Simulation summary

[DD-r2SCAN] α-aluminum(III) oxide, Zr_Al–H_i center, lowest-energy configuration for each charge state (remark: not checked against measurements): minimum principal component of the elastic dipole tensor for q = 0 (positive = expansive) = 15.2 eV, intermediate principal elastic dipole component, charge 0 (sign convention: positive = expansive) = 27.0 eV, largest principal value of the elastic dipole tensor in charge state 0 (positive for lattice expansion) = 27.0 eV
[HSE06] alpha-quartz silicon(IV) oxide (space group P3_221, #154), Os_Si defect, charge +2, spin 1, about C2 symmetry, nucleus: Si with 4 O at 1.58 to 1.74 Å, 3.25 Å from the atom with the most spin, mean of 2 alike (remark: the ground state is unsure): ∫(ρ↑ − ρ↓) dV over the atom's Voronoi cell = 0.006 electrons, l = 0 projected spin population in the atom's PAW sphere = 0.001 electrons, integrated p spin density inside the atomic PAW sphere = 0.002 electrons, d-projected spin magnetization within the atom's PAW sphere = 0.002 electrons
[r²SCAN] rearranged form of bare monoclinic HfO2(001), then modified (O replaced by S: 2.8 per nm²), recoil ejection of S from the surface, kick along the outward normal to the S atom, which has 2 S-Hf bonds to the surface and is outermost, 1.06 nm² cell at 0 K: ⟨d(S-Hf)⟩ to the surface before the kick = 2.49 Å, Bader partial charge on the recoil sulfur atom before it is kicked = -1.15 e, average QTAIM charge of the Hf atoms directly bonded to it before the impulse = 2.49 e
[r²SCAN] CuI (space group F-43m), in tension along [110], other stresses relaxed: volume strain ε_V in tension at ε = 1% = 0.4 %, volume strain ε_V in tension at ε = 2.5% = 0.8 %, volume strain ε_V in tension at ε = 5% = 1.5 %, volume strain ε_V in tension at ε = 7.5% = 2.2 %, volume strain ε_V in tension at ε = 10% = 2.8 %, volume strain ε_V in tension at ε = 12.5% = 3.2 %
[harmonic transition-state theory on r2SCAN+rVV10//rev-vdW-DF2] CH3CH(CH3)OH(a) → CH3C(CH3)OH(a) + H(a) on the Ru(0001) surface with a preadsorbed fluorine density of 11.8 atoms/nm², lateral cell area: 1.02 nm² (remark: the same calculation in rev-vdW-DF2 missed its lab check on clean surfaces' barriers; the barrier may be too high, as the path starts above the reactants' lowest state; the barrier may be too low, as DFT didn't follow the whole path; any barrier to entering the layer is left out; may be too fast, as any rise to the separated fragments isn't counted): log10 of the probability of reaction per impinging gas molecule at 300 °C, provided the layer does not block it = -0.6
[ωB97X-D3(BJ)] the gas-phase abstraction Co(EtCp)2 + OH → Co(cyclo[C(CHCH3)CHCHCHCH])(EtCp) + H2O: C–H bond distance (reacting bond, first reactant) = 1.10 Å, first-reactant Mayer bond order for the C–H bond that undergoes reaction = 0.94, q(Co) (Hirshfeld, reactant 1) = 0.11 e, Hirshfeld atomic charge of the carbon at the reaction centre in the first reactant = -0.07 e
[r²SCAN] H-decorated O vacancy close to the interface of Si4O5N2 on Si(001), z = 1.5 Å into amorphous Si4O5N2, with z = 0 at interface 1 (remark: one site in one model; one charge is only metastable; the passivant doesn't stay bonded at the defect; its rebonding leaves an atom further out short of a bond; the same calculation in HSE06 missed its lab check): (+1/0) charge transition level above the Si VBM = 0.98 eV, (0/-1) charge transition level above the Si VBM = -0.06 eV
[PBEsol ΔSCF on r2SCAN geometries] TiN(001)/amorphous Al2O3/TiN(001) with an excess of 5.2 O atoms nm⁻², O atom (bonded to 3 Al at 1.73 to 1.90 Å; 2.8 Å from the defect's centre; 3.5 Å into the amorphous Al2O3 from the electrode's outer plane) at interstitial O (1.7 Å into the amorphous Al2O3 from the electrode's outer plane) in a stack (remark: atoms' shifts narrowly missed their lab check; one small model of the interface; the stack has a lower, rebuilt form; includes a wider rearrangement of the stack; atoms move off their sites; the oxide's binding energies are probably too high): O 1s XPS peak position in binding energy (E_F = 0, calibrated to one measured peak) = 530.60 eV